First-principles data

## cubic NbLi3S4 [P-43m]
r²SCAN results
static dielectric constant κ: 3.9

## orthorhombic Li3O2H2I [Pmmn]
r2SCAN+D4 results
average volume per atom: 14.5 Å³ per atom

## hexagonal ordered K0.5Li1.5Bi [P63/mmc]
r²SCAN results
average volume per atom: 27.5 Å³ per atom

## SrCu2Te2 [Pnma]
r²SCAN results
ΔHf: -0.80 eV atom⁻¹

## rhombohedral BiKF6 [R-3]
r²SCAN results
ΔHf: -2.37 eV atom⁻¹

## Cs4TeO5 [I4]
HSE results
computed energy band gap: 3.41 eV

## orthorhombic SbOI [Cmce]
r²SCAN results
electron effective mass averaged in the layer plane from r2SCAN: 0.24 m_0

## tetragonal Zn2Pd2Ca [I4/mmm]
r²SCAN results
net spin moment: 0.00 μB per atom

## orthorhombic NbRbB2O6 [Pmn21]
r²SCAN results
ρ: 3.49 g/cm³
E_hull (compound itself excluded from the hull): -9 meV atom⁻¹
E_coh: 6.36 eV atom⁻¹

## triclinic AlHgS2 [P-1]
r2SCAN+rVV10 results
lowest zone-centre optical mode frequency: 24 cm-1
highest zone-centre phonon wavenumber with the longitudinal-optical (LO) correction: 510 cm-1

## CuZn2InSe4 [I-4]
HSE results
computed smallest direct band-gap energy Eg,dir: 1.40 eV

## CuAu-type In0.5Ga0.5P
r2SCAN, of the electrons alone, at long wavelengths results
birefringence: 0.018
refractive index: 3.100

## GaSb [I-4m2]
r2SCAN+rVV10 results
ρ: 6.89 g/cm³
E_hull (compound itself excluded from the hull): 261 meV atom⁻¹
E_coh: 2.86 eV atom⁻¹
D(EF): 0.35 per eV per atom
experiment: GaSb (F-43m): density 5.613 g/cm³ (300 K), cohesive energy 138.6 kcal/mol

## hexagonal ReLaH9 [P-6m2]
r²SCAN results
B0: 62 GPa
modulus of rigidity: 38 GPa
Young's modulus: 94 GPa

## hexagonal NaBr [P63/mmc]
r²SCAN results
computed energy band gap: 4.67 eV
experiment: NaBr (rock-salt, Fm-3m): band gap 7.5 eV (approximate)

## NbO2Cl [Ama2]
optB86b-vdW results
average volume per atom: 16.1 Å³ per atom